Simulation summary

With r2SCAN+U, we obtain for MnGeO₄ [#26] an average volume per atom of 10.1 Å³ per atom. With r2SCAN+rVV10, we obtain for Sr₂Ag₄Nb₃O₁₀ [#65] an average volume per atom of 14.3 Å³ per atom. Calculations on Li₁₆Hf₈WMo₇O₄₈ [#1] with r2SCAN+U yield a K_0 of 81 GPa. With r2SCAN, we obtain for Sc₂IrZn [#225] an intrinsic resistivity at 300 K of 17.3 μΩ·cm. With r2SCAN, we obtain for YNiBeB [#63] an E_form of -0.34 eV atom⁻¹. With r2SCAN, we obtain for the (001) facet of Cu₂HgSiS₄ [#121] a surface energy per unit area of 0.37 J/m^2. Calculations on Bi₂Mg₆Al₃SbTe₆ [#157] with r2SCAN+rVV10 yield a mass per unit volume of 4.35 g/cc and a cohesive energy E_c of 3.17 eV atom⁻¹. With r2SCAN, we obtain for Mg₃Zr₈N₁₁ [#166] an intrinsic resistivity at 300 K of 56.1 μΩ·cm. With r2SCAN+rVV10, we obtain for ordered MoTe₁.₂₅Se₀.₇₅ [#8] an average volume per atom of 24.1 Å³ per atom. Calculations on lithium chromite [#62] (temperature: 300, grain: 20) with Boltzmann equation in r2SCAN (remark: without scattering by spins) yield a directionally averaged lattice thermal conductivity κ_L at 300 K from the r2SCAN phonon BTE of 14.59 W m⁻¹ K⁻¹, a lattice thermal conductivity along the least conductive direction at 300 K (BTE, r2SCAN) of 11.80 W m⁻¹ K⁻¹, a max-to-min anisotropy ratio of the phonon thermal conductivity at 300 K from r²SCAN BTE calculations of 1.67 and an orientationally averaged lattice thermal conductivity κ_lat for 20 nm grains at 300 K from the Boltzmann transport equation with r2SCAN of 6.64 W m⁻¹ K⁻¹. Calculations on the (110) surface of Al2SbAs [I-42d] with r2SCAN yield a surface energy per unit area of 0.73 J/m^2. Calculations on CuCdAlTe₃ [#8] with r2SCAN+rVV10 yield a lattice thermal conductivity along the most conductive direction at 300 K (BTE, r2SCAN) of 6.36 W m⁻¹ K⁻¹. With r2SCAN+rVV10, we obtain for AgCdInS3 [Cm] a magnetization M of 0.00 μB per atom. With r2SCANh, we obtain for YHS [P63/mmc] a magnetization M of 0.00 μB per atom. Experimentally, Zr3Al2 (P42/mnm) has a density of 5.34 g/cm³ (X-ray density). Calculations on Zr₃Al₂ [#127] with r2SCAN yield a mass per unit volume of 5.30 g/cc, a cohesive energy E_c of 5.29 eV atom⁻¹ and a D(E_F) of 0.971 per eV per atom. Calculations on YScTe2Se2 [P21] with r2SCAN yield an E_form of -1.51 eV atom⁻¹. With r2SCAN+rVV10, we obtain for the (001) facet of HgMo₃Se₆ [#12] an IP of 5.23 eV. Measurements on CdSnAs2 (I-42d) find a Young's modulus of 75.3 GPa. With r2SCAN+rVV10, we obtain for chalcopyrite cadmium tin diarsenide a modulus of rigidity of 25 GPa and a Young's modulus (Y) of 66 GPa. Calculations on Co₂RhS₄ [#74] with r2SCAN yield a largest local moment of 2.07 μB, a magnetization of 0.00 T and an energy gain of the FM state over the most stable alternative spin configuration of -107 meV per magnetic atom. Calculations on BeSiO3 [C222] with r2SCAN yield a magnetization M of 0.00 μB per atom. With HSE06, we obtain for Li₂Ca₅Si₄S₈ [#164] a theoretical minimum direct band gap of 1.65 eV. Calculations on Sc₂CuN [#129] with r2SCAN yield a 300 K resistivity of 8-nm-wide square nanowires from r2SCAN, corrected for spin-orbit interaction where applicable of 37.2 μΩ·cm, an electron transport relaxation time τ_tr at 300 K (Drude model, r2SCAN, incl. any SOC correction) of 13.1 fs, a phonon contribution to the resistivity at 77 K from Ziman's formula with the r2SCAN functional and any spin-orbit coupling (SOC) correction of 5.89 μΩ·cm, an unscreened free-carrier plasma energy (r2SCAN meta-GGA, any SOC correction included) of 3.25 eV, a phonon-limited TCR at 300 K (r2SCAN, including any SOC correction) of 0.375 % per K and a ρ_max/ρ_min over crystal directions of 36.22. Calculations on ThBiSb [I4/mmm] with r2SCAN+rVV10 yield a K_0 of 74 GPa. Calculations on LuCu₄Sc₃O₄Se₄ [#99] with r2SCAN yield an average volume per atom of 15.0 Å³ per atom. With r2SCAN+rVV10, we obtain for the (10-14) facet of In₃BrCl₃ [#161] a surface energy per unit area of 0.07 J/m^2. Calculations on Tb₇HfS₁₂ [#58] with r2SCAN+rVV10 yield a ħω_p (max) of 2.49 eV and a ratio of the highest to the intermediate plasma energy ħω_p of 3.7. Calculations on LiAl₃GeSb₂ [#44] with r2SCAN yield an E_form of -0.28 eV atom⁻¹. Calculations on Be₂GeSiN₄ [#31] with r2SCAN yield a K_0 of 227 GPa. Calculations on ZnIn₃AsSe₄ [#1] with an optimally tuned hybrid with spin-orbit coupling yield a theoretical energy gap of 1.86 eV. Calculations on CuSi2BP4 [I-42m] with HSE06+D3 yield a static dielectric constant κ of 11.6. Calculations on Ir₄Si₅ [#11] with r2SCAN, from the optical spectrum yield a free-carrier plasma energy of 3.53 eV. With r2SCAN, we obtain for BaNb3O6 [P6322] a theoretical energy gap of 0.00 eV.